Task: estimate the r²SCAN+D3(BJ) result for a neutral Sn interstitial (Snᵢ) in AuCuSn₂ [P1, triclinic] (supercell of 24 atoms).
Answer: density of states N(E) averaged over approximately E_F ± 0.4 eV 0.353 states/eV per atom

Q: What does N12 give for a Si dopant on a C site (Si_C) (next to 3 Ta and 3 Ti) in TiTa₅Al₂C₄ [P-3m1, trigonal] (with 6.25% silicon)?
A: The density of states N(E) averaged over approximately E_F ± 0.4 eV is 0.270 states/eV per atom.

Task: estimate the DFT (r2SCAN) result for an In dopant on a Ge site (In_Ge) (site 1 of 6) in ordered Sn₀.₀₆₂₅Ge₀.₉₃₇₅ [P-42m, tetragonal] (with 3.33% indium).
Answer: density of states N(E) averaged over approximately E_F ± 0.4 eV 0.102 states/eV per atom

Task: estimate the DFT (LDA) result for Y₅Se₅S₂ [C2/m, monoclinic].
Answer: density of states N(E) averaged over approximately E_F ± 0.4 eV 0.207 states/eV per atom

Task: estimate the r²SCAN+rVV10 result for Fe₇Co₂PtNi₄ [P2/m, monoclinic].
Answer: density of states N(E) averaged over approximately E_F ± 0.4 eV 0.692 states/eV per atom, near-E_F spin polarization -62.42 % and largest local magnetic moment (spin contribution) 3.115 Bohr magnetons

Task: estimate the DFT (r2SCAN) result for BaAuCu [P-6m2] (remark: doubtful).
Answer: density of states N(E) averaged over approximately E_F ± 0.4 eV 0.392 states/eV per atom

Task: estimate the DFT (r2SCAN) result for a Mo dopant on a Ta site (Mo_Ta) in TaV₅Rh₂ [P-4m2, tetragonal] (1 of 4 replaced).
Answer: density of states N(E) averaged over approximately E_F ± 0.4 eV 0.931 states/eV per atom

Q: What does WC give for YLuAu₆ [Pmm2, orthorhombic]?
A: The density of states N(E) averaged over approximately E_F ± 0.4 eV is 0.353 states/eV per atom and the alloy formation enthalpy from the Pmmn parent compounds YAu₃ and LuAu₃ is 1.135 meV per atom.

Q: What does r²SCAN+D3(BJ)-ATM give for a W dopant on a Bi site (W_Bi) in Sc₅Bi₃S [P6₃/mcm, hexagonal] (with 16.7% tungsten)?
A: The density of states N(E) averaged over approximately E_F ± 0.4 eV is 0.576 states/eV per atom.

Task: estimate the r²SCAN+SOC result for Pt5SnP [P4/mmm].
Answer: density of states N(E) averaged over approximately E_F ± 0.4 eV 0.361 states/eV per atom

Q: What does HSEsol give for CuSn₂ [Pnma, orthorhombic]?
A: The density of states N(E) averaged over approximately E_F ± 0.4 eV is 0.341 states/eV per atom.

Q: What does HSE12s give for a neutral Ta-on-Zr antisite (Ta_Zr) in Hf₃Zr₃TaN₈ [R-3m, rhombohedral] (supercell of 30 atoms)?
A: The density of states N(E) averaged over approximately E_F ± 0.4 eV is 0.256 states/eV per atom.

Q: What does DFT (PBEsol) give for HfTiMoC2N [Imm2]?
A: The density of states N(E) averaged over approximately E_F ± 0.4 eV is 0.377 states/eV per atom and the alloy formation enthalpy from the Imm2 parent compounds Hf₂MoC₂N and Ti₂MoC₂N is 6.683 meV per atom.

Task: estimate the DFT (r2SCAN) result for Nb₃Te₄ [P6₃/m, hexagonal].
Answer: density of states N(E) averaged over approximately E_F ± 0.4 eV 0.417 states/eV per atom

Task: estimate the DFT (r2SCAN) result for a Hf dopant on a Zr site (Hf_Zr) in Zr₃PtNiAuZn₃ [P3, trigonal] (1 of 9 replaced).
Answer: density of states N(E) averaged over approximately E_F ± 0.4 eV 0.558 states/eV per atom

Q: What does vdW-DF2 give for a Gd dopant on a Ti site (Gd_Ti) (6-fold site) in epsilon-titanium(II) oxide (1 of 18 replaced)?
A: The density of states N(E) averaged over approximately E_F ± 0.4 eV is 0.166 states/eV per atom, the near-E_F spin polarization is -2.10 %, the total spin magnetic moment of the cell is 6.905 Bohr magnetons and the largest local magnetic moment (spin contribution) is 6.698 Bohr magnetons.

Task: estimate the r²SCAN+rVV10 result for neutral interstitial H (Hᵢ) in RbCoO₆I [P312, trigonal] (supercell of 27 atoms).
Answer: density of states N(E) averaged over approximately E_F ± 0.4 eV 0.210 states/eV per atom, near-E_F spin polarization -38.10 %, total spin magnetic moment of the cell 1.991 Bohr magnetons and largest local magnetic moment (spin contribution) 0.764 Bohr magnetons

Task: estimate the BLYP result for Sr2LaIr6Si6 [Fmmm].
Answer: density of states N(E) averaged over approximately E_F ± 0.4 eV 0.320 states/eV per atom

Q: What does rVV10 give for PtTeSe₂S₂ [P1, triclinic]?
A: The density of states N(E) averaged over approximately E_F ± 0.4 eV is 0.313 states/eV per atom, the Hill-averaged shear modulus G_H is 15.91 GPa, the E_VRH is 41.42 GPa, the alloy formation enthalpy from the C2/m parent compounds PtTeSe₄ and PtTeS₄ is 2.160 meV per atom and the polycrystalline Poisson's ratio ν (Hill average) is 0.301.

Task: estimate the r²SCAN+rVV10 result for Y₂Ti₂Ga₂B [C2/m, monoclinic].
Answer: density of states N(E) averaged over approximately E_F ± 0.4 eV 0.802 states/eV per atom

Task: estimate the DFT (PBEsol) result for Si substituting for As (5-fold site) in La2Pd4As3Te [C222] (1 in 9).
Answer: density of states N(E) averaged over approximately E_F ± 0.4 eV 0.433 states/eV per atom

Q: What does DFT (r2SCAN) give for a neutral Mg vacancy (next to 6 Al, 1 Ba and 7 Mg) in BaMg7Al5 [Cm] (26-atom cell)?
A: The density of states N(E) averaged over approximately E_F ± 0.4 eV is 0.401 states/eV per atom.

Task: estimate the hybrid DFT (HSE06) result for Mg₃Cu₈In [Cm, monoclinic].
Answer: density of states N(E) averaged over approximately E_F ± 0.4 eV 0.329 states/eV per atom

Q: What does DFT (r2SCAN) give for a neutral Nb vacancy in NbVF6 [Fm-3m] (32-atom cell) (remark: not the ground state; doubtful: the run may have ended in a false, metastable or unconverged electronic or spin state)?
A: The density of states N(E) averaged over approximately E_F ± 0.4 eV is 0.533 states/eV per atom and the near-E_F spin polarization is 97.99 %.